Compound & System & Functional & Remark & Result \\
\hline
second transition state (TS2) on the pathway in which HF$_2$⁻ attacks HfF$_3$-OHf(OH)$_3$ (a cluster representing HfO$_2$) in water and breaks its Hf–O bond & 3 further explicit waters, etchant at 1 mol/L, a path on which the metal first binds the new group; at this point: Hf-F forms and H transfer & ωB97M-V/SMD//B3LYP-D4 & - & WBI(Hf–O_leaving) 0.48; intrinsic atomic orbital partial charge on the central hafnium atom 1.87 e; IAO-derived partial atomic charge on the O being displaced -0.82 e; forming-bond Hf–F Wiberg index 0.11 \\
second transition state in the aqueous cleavage of the Hf-O bond of HfF3-OSi(OH)3 (a cluster model of a silicate of Hf) by H2O2 (keeping its O-O bond) & 3 further explicit waters, etchant at 1 mol/L, a path on which the metal first binds the new group; at this point: 2 H transfers & ωB97M-V/SMD//B3LYP-D4 & - & WBI(Hf–O_leaving) 0.57 \\
the first intermediate in the aqueous cleavage of the Hf-O bond of Hf(OH)3-OHf(OH)3 (a cluster model of HfO2) by H2O2 (keeping its O-O bond) & 3 further explicit waters, etchant at 1 mol/L, a path on which the metal first binds the new group; at this point: with the bond whole and a new group other than water on the metal & ωB97M-V/SMD//B3LYP-D4 & - & WBI(Hf–O_leaving) 0.43 \\
first saddle point along the Hf–O bond-breaking path for Hf(OH)F$_2$-OHf(OH)$_3$ (HfO$_2$ cluster model) + HF + H$_3$O⁺ in water & 3 further explicit waters, etchant at 1 mol/L, its parts already together, a path on which the metal first binds the new group; at this point: Hf-F forms & ωB97M-V/SMD//B3LYP-D4 & a structure keeps a stray imaginary mode & WBI(Hf–O_leaving) 0.92; intrinsic atomic orbital partial charge on the central hafnium atom 1.82 e; IAO-derived partial atomic charge on the O being displaced -0.81 e; forming-bond Hf–F Wiberg index 0.12 \\